Calculated properties

## PbCl2-type tin dichloride, Al_Sn, 1/8 substitution
HSE06@PBE results
theoretical widest band gap in the vicinity of the Fermi level: 1.895 eV
theoretical E_LUMO − E_HOMO: 0.962 eV
M_tot per cell: 1 μB
maximum spin magnetic moment on a single atom: 0.135 μB
measured: undoped SnCl2 (Pnma): band gap 3.9 eV

## GeSb4S7 [P2_1/m], P_S (site 6 of 7), 1/28 substitution
DD-RSH-CAM results
remark: doubtful: a hybrid seldom loses a moment, so this one has probably kept a false state from its start
theoretical widest band gap in the vicinity of the Fermi level: 0.969 eV
theoretical E_LUMO − E_HOMO: 0.000 eV
M_tot per cell: 0.000 μB
maximum spin magnetic moment on a single atom: 0.000 μB